Calculated properties

compound & space group & system & functional & remark & result \\
\hline
Janus PtSSe & - & Cl atom occupying a S lattice site, Cl doping level: 16.7% & rev-vdW-DF2 & doubtful & DOS near EF (about ±0.4 eV) 0.283 states/eV per atom \\
C15 Zn2Zr & - & neutral H interstitial, cell size N_atoms = 24 & DFT-PBE & doubtful & DOS near EF (about ±0.4 eV) 0.872 states/eV per atom \\
Mg5In & P-62m & Cd substituting for In, 1 in 6 & DFT (r2SCAN) & doubtful & DOS near EF (about ±0.4 eV) 0.343 states/eV per atom \\
In2PSb & R3m & - & RPBE & - & DOS near EF (about ±0.4 eV) 0.046 states/eV per atom \\
hexagonal titanium diboride & - & - & DFT-PBEsol & - & DOS near EF (about ±0.4 eV) 0.133 states/eV per atom \\
AlCuLi6 & P-6m2 & - & DFT (r2SCAN) & - & DOS near EF (about ±0.4 eV) 0.346 states/eV per atom \\
Sn4S5Te2Se & - & sheet & DFT-PBE & - & DOS near EF (about ±0.4 eV) 0.163 states/eV per atom; enthalpy of mixing from the two-dimensional end members Sn4S5Se3 and Sn4S5Te3 of the same structure type 8.852 meV atom⁻¹ \\
C5MoSi4 & P3m1 & neutral C-on-Si antisite (site 2 of 4), cell size N_atoms = 40 & DFT-PBE & doubtful: the average over energy may be far from the value at the Fermi level itself, and can even change the other way & DOS near EF (about ±0.4 eV) 0.231 states/eV per atom \\
CoNi2Si6 & Immm & neutral missing Co atom, cell size N_atoms = 36 & DFT-PBEsol & - & DOS near EF (about ±0.4 eV) 0.244 states/eV per atom \\
AgAl4Co2Ni & Pmmm & Au atom occupying a Co lattice site (site 1 of 2), Au doping level: 12.5% & DFT-PBEsol & - & DOS near EF (about ±0.4 eV) 0.476 states/eV per atom; spin polarization ratio near the Fermi energy -7.35 %; total magnetization of the cell 3.048 μ_B; highest spin magnetic moment among all atomic sites 0.604 μ_B \\
ClF3Y4 & - & 2D sheet & DFT-PBE & doubtful & DOS near EF (about ±0.4 eV) 0.804 states/eV per atom \\
In2NP & P3m1 & neutral N interstitial, 36-atom cell & DFT-PBEsol & - & DOS near EF (about ±0.4 eV) 0.229 states/eV per atom \\
δ-tungsten carbide & - & - & DFT-PBE & - & DOS near EF (about ±0.4 eV) 0.146 states/eV per atom \\
InGaScSb3 & I4mm & Cd substituting for In, 1 in 5 & DFT (LDA) & - & DOS near EF (about ±0.4 eV) 0.477 states/eV per atom \\
CNZr3 & R3c & S atom occupying a C lattice site, 1 out of 6 & r²SCAN+D3(BJ)-ATM & - & DOS near EF (about ±0.4 eV) 0.539 states/eV per atom \\
In2NiO4 & Fd-3m & - & DFT-PBE & - & DOS near EF (about ±0.4 eV) 0.420 states/eV per atom; spin polarization ratio near the Fermi energy -99.25 %; highest spin magnetic moment among all atomic sites 1.608 μ_B \\
La6O12TiV & P-62m & - & LAK & - & DOS near EF (about ±0.4 eV) 0.509 states/eV per atom; spin polarization ratio near the Fermi energy 5.56 %; highest spin magnetic moment among all atomic sites 1.780 μ_B \\
Ge2Si2TiZr & P2 & - & SCAN & - & DOS near EF (about ±0.4 eV) 0.327 states/eV per atom \\
Se4VZr & Pc & - & DFT-PBEsol & - & DOS near EF (about ±0.4 eV) 0.371 states/eV per atom; spin polarization ratio near the Fermi energy 71.45 %; highest spin magnetic moment among all atomic sites 1.135 μ_B \\
MoSe8TaW2 & P3m1 & Bi atom occupying a W lattice site (site 2 of 2), Bi doping level: 25% & DFT (LDA) & - & DOS near EF (about ±0.4 eV) 0.285 states/eV per atom \\
Pt3Se4Te2 & P-3m1 & neutral interstitial Te, cell size N_atoms = 36 & vdW-DF2 & - & DOS near EF (about ±0.4 eV) 0.333 states/eV per atom \\
CHfNTi & I-4m2 & - & AM05 & - & DOS near EF (about ±0.4 eV) 0.281 states/eV per atom \\
HfN4Nb2Zr & Pmm2 & - & rSCAN & - & DOS near EF (about ±0.4 eV) 0.358 states/eV per atom \\
As2In3N & P3m1 & Ge atom occupying an As lattice site (site 1 of 2), Ge doping level: 12.5% & DFT (LDA) & - & DOS near EF (about ±0.4 eV) 0.180 states/eV per atom \\
MoN2Nb & P3m1 & neutral Mo-on-Nb antisite (site 2 of 2), cell size N_atoms = 32 & AM05 & - & DOS near EF (about ±0.4 eV) 0.334 states/eV per atom \\
TaMoSe4 & P-6m2 & Bi substituting for Se (next to 3 Mo), 1 in 16 & PBE+D3(BJ) & doubtful & DOS near EF (about ±0.4 eV) 0.510 states/eV per atom \\
ZrWC2 & P-6m2 & Hf substituting for Zr, 25% Hf & revPBE & - & DOS near EF (about ±0.4 eV) 0.569 states/eV per atom \\
GeS3Zn & - & 2D sheet & DFT-PBEsol & - & DOS near EF (about ±0.4 eV) 0.270 states/eV per atom \\
As2BaCuZn & I-4m2 & Ni atom occupying a Zn lattice site, Ni doping level: 11.1% & DFT-PBE & - & DOS near EF (about ±0.4 eV) 0.416 states/eV per atom \\
MoSi8Ti3 & C2 & Mg atom occupying a Ti lattice site (site 2 of 2), 1 out of 15 & DFT-PBE & - & DOS near EF (about ±0.4 eV) 0.398 states/eV per atom \\
CaMgNi4 & F-43m & Cd atom occupying a Mg lattice site, 1 out of 4 & DFT-PBEsol & - & DOS near EF (about ±0.4 eV) 0.920 states/eV per atom \\
Cr4HfN6Ta & P3m1 & Ru atom occupying a Cr lattice site (site 2 of 4), Ru doping level: 8.33% & DFT-PBE & not the ground state & DOS near EF (about ±0.4 eV) 0.565 states/eV per atom; spin polarization ratio near the Fermi energy 25.71 %; total magnetization of the cell 21.97 μ_B; highest spin magnetic moment among all atomic sites 1.814 μ_B \\